Computed values

compound  symmetry  functional  result
Rb₃Sc₂NpS₆  No. 12  r2SCAN+rVV10  Np-site μ_spin magnitude (incl. SOC) 3.42 Bohr magnetons
RuPd₄Pt₁₅  No. 123  DFT-r2SCAN  Ru-site μ_spin magnitude (incl. SOC) 1.51 Bohr magnetons
NiPt₄Ag  No. 123  DFT-r2SCAN  Ni-site μ_spin magnitude (incl. SOC) 1.04 Bohr magnetons; total ms (with SOC) 1.79 μB per formula unit
CrTa₂Te₆  No. 2  r2SCAN+rVV10  Cr-site μ_spin magnitude (incl. SOC) 2.99 Bohr magnetons; total ms (with SOC) 0.52 μB per formula unit
Tl₂UTe₃O₁₂  No. 166  DFT-r2SCAN  U-site μ_spin magnitude (incl. SOC) 0.87 Bohr magnetons
Ce2Os2Si2C  C2/m  DFT-r2SCAN  Ce-site μ_spin magnitude (incl. SOC) 0.82 Bohr magnetons; total ms (with SOC) 2.03 μB per formula unit
Hg2PuF4  C2/m  DFT-r2SCAN  Pu-site μ_spin magnitude (incl. SOC) 3.56 Bohr magnetons
CrHfTe₄  No. 10  r2SCAN+rVV10  Cr-site μ_spin magnitude (incl. SOC) 3.05 Bohr magnetons; total ms (with SOC) 2.79 μB per formula unit
RbScPuBr₆  No. 163  r2SCAN+rVV10  Sc-site μ_spin magnitude (incl. SOC) 0.34 Bohr magnetons; Pu-site μ_spin magnitude (incl. SOC) 5.03 Bohr magnetons; total ms (with SOC) 5.86 μB per formula unit
SrAgPuS3  Cmcm  DFT-r2SCAN  Pu-site μ_spin magnitude (incl. SOC) 4.57 Bohr magnetons; total ms (with SOC) 4.84 μB per formula unit
Ra2EuMoO6  Fm-3m  DFT-r2SCAN  Eu-site μ_spin magnitude (incl. SOC) 6.29 Bohr magnetons; Mo-site μ_spin magnitude (incl. SOC) 0.27 Bohr magnetons; total ms (with SOC) 6.97 μB per formula unit
TlCuScBr₆  No. 5  r2SCAN+rVV10  Cu-site μ_spin magnitude (incl. SOC) 0.48 Bohr magnetons
AmCmZr₂O₇  No. 74  DFT-r2SCAN  Am-site μ_spin magnitude (incl. SOC) 5.23 Bohr magnetons; Cm-site μ_spin magnitude (incl. SO coupling) 6.20 Bohr magnetons; total ms (with SOC) 0.98 μB per formula unit
K₂OsCl₄F₂  No. 139  r2SCAN+rVV10  Os-site μ_spin magnitude (incl. SOC) 0.91 Bohr magnetons
Rb₃HgNi₂F₉  No. 164  r2SCAN+U  Ni-site μ_spin magnitude (incl. SOC) 1.73 Bohr magnetons
cubic Laves phase HfFe₂  -  DFT-r2SCAN  Hf-site μ_spin magnitude (incl. SOC) 0.57 Bohr magnetons; Fe-site μ_spin magnitude (incl. SOC) 2.45 Bohr magnetons; total ms (with SOC) 3.65 μB per formula unit
FeIn₂Te₃Se  No. 1  r2SCAN+rVV10  Fe-site μ_spin magnitude (incl. SOC) 3.29 Bohr magnetons
Rb₂PuO₃  No. 12  DFT-r2SCAN  Pu-site μ_spin magnitude (incl. SOC) 3.46 Bohr magnetons; total ms (with SOC) 3.86 μB per formula unit
Rb₂Zn₃PuF₁₂  No. 12  r2SCAN+U  Pu-site μ_spin magnitude (incl. SOC) 3.46 Bohr magnetons; total ms (with SOC) 3.86 μB per formula unit
TaVAl  No. 74  DFT-r2SCAN  V-site μ_spin magnitude (incl. SOC) 0.61 Bohr magnetons
Mg₂FeTaO₆  No. 11  r2SCAN+U  Fe-site μ_spin magnitude (incl. SOC) 4.01 Bohr magnetons
Tl2BiPuS4  P2/m  r2SCAN+rVV10  Pu-site μ_spin magnitude (incl. SOC) 4.51 Bohr magnetons
Mn3SnCl8  R-3m  r2SCAN+U+rVV10  Mn-site μ_spin magnitude (incl. SOC) 4.51 Bohr magnetons
Rb₂NaUI₆  No. 14  r2SCAN+U  U-site μ_spin magnitude (incl. SOC) 2.76 Bohr magnetons; total ms (with SOC) 2.90 μB per formula unit
Ac₂NiRhO₆  No. 14  r2SCAN+U  Ni-site μ_spin magnitude (incl. SOC) 1.65 Bohr magnetons; Rh-site μ_spin magnitude (incl. SOC) 0.49 Bohr magnetons
EuCuBi  No. 194  r2SCAN+rVV10  Eu-site μ_spin magnitude (incl. SOC) 6.86 Bohr magnetons; total ms (with SOC) 7.01 μB per formula unit
GdBiO₄  No. 15  DFT-r2SCAN  Gd-site μ_spin magnitude (incl. SOC) 6.83 Bohr magnetons
Ba3PuNb2O9  P-3m1  r2SCAN+U  Pu-site μ_spin magnitude (incl. SOC) 4.08 Bohr magnetons
MgMnI₄  No. 12  r2SCAN+U+rVV10  Mn-site μ_spin magnitude (incl. SOC) 4.63 Bohr magnetons
Ba₃BiFe₂O₈  No. 164  r2SCAN+U  Fe-site μ_spin magnitude (incl. SOC) 3.54 Bohr magnetons
Sc₂Rh₃Sn  No. 164  DFT-r2SCAN  Rh-site μ_spin magnitude (incl. SOC) 0.11 Bohr magnetons; total ms (with SOC) 0.29 μB per formula unit
Li₃Mn₂PuSe₆  No. 12  DFT-r2SCAN  Mn-site μ_spin magnitude (incl. SOC) 4.17 Bohr magnetons; Pu-site μ_spin magnitude (incl. SOC) 4.16 Bohr magnetons; total ms (with SOC) 12.86 μB per formula unit